DFT results

rev-vdW-DF2//r²SCAN+rVV10 run on α-cristobalite SiO2(101) with 4.9 single silanols per nm², reaction O-Hf(NEtMe)3* + AcOH → O-Hf(NEtMe)2(OAc)* + HNEtMe (co-reactant's ligand exchange; following O-H* + Hf(NEtMe)4 → O-Hf(NEtMe)3* + HNEtMe; the grafted Hf is bonded to one O and one OH of the surface), 1.63 nm² cell (remark: not checked against measurements; includes a rearrangement after desorption; other bonds change too) finished: product desorption energy = -0.19 eV